Simulation summary

## YScN2 (space group P-4m2)
DFT-PBEsol results
mass density: 4.214 g/cc
mean nearest-neighbour (NN) spacing: 2.151 Å
a-axis length: 3.580 Å
unit-cell parameter c: 4.976 Å
mean distance d_avg of the 4 nearest atoms from the Sc site: 2.121 Å

## MoSSe (space group P63mc), (0001) plane strained biaxially by +0.8%
rev-vdW-DF2 results
lowest optical phonon frequency at Γ (imaginary shown as negative): 27.94 1/cm

## HfZrGe2O8 (space group I-4), (001) plane strained biaxially by -1%
DFT-PBEsol results
volume: 10.3 Å³/atom

## Pb2TiSnO6 (space group I4mm)
PET-OMat-S (machine-learned potential) results
volume: 14.9 Å³/atom